{"compound": "bulk solid phase of MnCl2", "space_group": "R-3m", "system": "etch reaction MnCl2(s) + Hacnac(g) → MnCl(acnac)(g) + HCl(g) (acnac = 4-iminopent-2-en-2-olate)", "method": "RPBE//r2SCAN+rVV10", "remark": "only r2SCAN+rVV10 has a lab check's verdict", "overall reaction energy per atom removed [eV]": 1.01}
{"compound": "Nb_4 cluster supported on bare rutile TiO2(110)", "system": "no chemical reaction with the support", "method": "HSE06+D3(BJ)//r2SCAN+rVV10", "remark": "the same calculation in r2SCAN+rVV10 missed its lab check; rests on an intact structure that is metastable against reacting with the surface; the program warned about an electronic state; depends on the slab's thickness", "energy of the heaped or upright form less the flat-lying form [eV]": 2.26}
{"compound": "glassy SiO_x at x = 1.5 (Si44O66 structural model)", "system": "reaction Si-O + HCl → Si-Cl + H-O of one molecule with one Si-O bond, scissile bond of 1.63 Å chosen to give a low-energy product, attacked Si center 4-fold coordinated by O, departing O 2-fold by Si with a bond angle of 153°", "method": "r2SCAN+rVV10", "remark": "barely checked against measurements; the glass is a bond-switching model; probably about 0.2 eV too low, to judge by coupled cluster on molecules", "transition-state energy (relative to the free gas and the empty glass) [eV]": 1.12, "activation barrier (from the molecule's lowest state beside the bond) [eV]": 1.22}
{"compound": "Si", "space_group": "#227", "system": "interstitial V at the full screw dislocation core, Burgers vector 1/2⟨110⟩, line along ⟨110⟩, core structure: glide set, reconstructed with a double period, one defect per 15.4 Å of line", "method": "HSE06 on r2SCAN geometries", "remark": "the same calculation in r2SCAN missed its lab check; the clean core has a lower form, which was corrected for", "binding energy to the dislocation (positive if they attract, charge +1) [eV]": 0.49, "binding energy to the dislocation (positive if they attract, charge 0) [eV]": 0.81}
{"compound": "cubic In2O3", "system": "Cr incorporated on the In sublattice, In site with C2 symmetry, neutral charge state, 3 unpaired electrons, defect concentration 1×10²⁰ cm⁻³", "method": "PBEsol (partly with r2SCAN force constants) + T-matrix and Boltzmann transport", "remark": "the same calculation in r2SCAN missed its lab check; leaves out scattering by the defect's spin or reorientation; sensitive to a small gap between the defect's levels", "reduction of the lattice thermal conductivity at 300 K [%]": 4.7, "added thermal resistivity at 300 K [m K/kW]": 3.8}
{"compound": "amorphous InGaZnO4", "system": "one Kr atom, at one cell's lowest site, centred 1.2 Å from the nearest atom of the undisturbed glass, closest contact Kr to O 2.70 Å", "method": "r2SCAN+rVV10", "remark": "not checked against measurements; a learned potential made the glass; bonds of the glass change", "solution energy (from the free gas, negative if bound) [eV]": 1.84, "zero-point correction to the solution energy [eV]": 0.02}
{"compound": "Be-doped tetragonal (P42/nmc) HfO2 with Be on 3.12% of cation sites and compensating vacancies on 1.56% of O sites", "system": "in-plane lattice fixed to the polar phase's (001) plane at 0% biaxial strain, most stable orientation of this phase, one Hf31BeO63 special quasirandom structure", "method": "LDA", "remark": "not checked against measurements; the tetragonal cell is distorted, and is tetragonal only on average", "calculated band gap (counting any defect levels) [eV]": 4.33}
{"compound": "AlN", "system": "Li–Hf complex (Li_Al–Hf_Al), charge 0, spin 1/2, about C1 symmetry, nucleus: Al with 4 N at 1.87 to 1.89 Å, 1.89 Å from the atom with the most spin, the lower in isotropic coupling's size of 2 such", "method": "HSE06", "remark": "the sign means little, as η is near 1", "quadrupole coupling eQVzz/h of ²⁷Al [MHz]": 3.24, "field-gradient asymmetry η": 0.96}